rhombohedral CoIrGe2Si2 (space group No. 166) by DFT-r2SCAN => electronic DOS in a window of about ±0.2 eV centered on the Fermi energy 0.362 states/eV per atom, isotropically averaged Drude plasma energy 5.112 eV, Drude ħω_p (ab-plane component) 5.665 eV, free-carrier plasma energy in the c direction 3.771 eV, orientationally averaged ρλ figure of merit 12.61 10⁻¹⁶ Ω m², ab-plane ρ × λ 10.46 10⁻¹⁶ Ω m²
cubic AgBC4N4 (space group No. 215), +0.75% uniaxial deformation along [111] by DFT-PBEsol => static relative permittivity 3.0
tetragonal InAl3P2Sb2 (space group No. 115) by DFT (LDA) => effective mass of electrons 0.30 m₀
monoclinic V4Ir (space group No. 12) by AM05 => computed bandgap 0.00 eV